First-principles data

At the r2SCAN ΔSCF on r2SCAN+rVV10 geometries level, a Zr atom (in Cl3H2HfO3Zr; bonded to 3 O, and to 2 O of the surface) of the adsorbed product of the step Zr-O-H* + HfCl4 → Zr-O-HfCl3* + HCl (earlier: ZrCl4 binds at O-H and loses Cl as HCl, then H2O replaces the grafted group's Cl with OH, releasing HCl (three times)) on α-cristobalite SiO$_{2}$(101) slab with single (Q3) silanols at a coverage of 4.9 nm⁻² (coverage 0.61 per nm²) (remark: not checked against measurements; the product may have lower forms; less sure for a transition metal in a compound) shows a Zr 3d5/2 XPS peak shift in binding energy, referenced to Zr with 4 bonded Cl neighbours in ZrCl$_{4}$ vapour of -0.86 eV, a ΔBE_initial(Zr 3d5/2) vs. Zr bonded to 4 Cl in ZrCl$_{4}$(g) of -0.58 eV and an electronic relaxation part of the zirconium 3d5/2 XPS shift, referenced to Zr attached to 4 Cl in ZrCl$_{4}$ vapour of -0.28 eV.
At the r2SCAN ΔSCF on r2SCAN+rVV10 geometries level, a surface Zr atom (bonded to 6 O, and to O of the adsorbate; 0.8 Å below the adsorbate-free surface's top heavy atom; one of 2 alike) beside intact adsorbed acetic acid on ZrO$_{2}$($\bar{1}$11) (monoclinic, clean surface) (coverage 0.75 per nm²) (remark: its lab check passed, but had no case like this; at best metastable, as a reacted form is lower; less sure for a transition metal in a compound) shows a Zr 3d5/2 core-level shift with respect to the substrate line of -0.09 eV, a Zr 3d5/2 initial-state shift vs. the substrate line of -0.27 eV and a Zr 3d5/2 final-state shift vs. the substrate line of 0.18 eV.